Calculated properties

r2SCAN with HSE06 band edges gives an interstitial H atom (H_i) in MgZn4S5 (P3m1) (in the growth that favours it most) an energy of defect formation with the Fermi level at the gap centre of 2.06 eV.
r2SCAN with HSE06 band edges gives a substitutional Ho impurity at the Mg site (HoMg) in orthopyroxene MgGeO3 (site 8c at 0.16 0.12 0.51, in the growth that favours it most) an energy of defect formation with the Fermi level at the gap centre of 0.17 eV.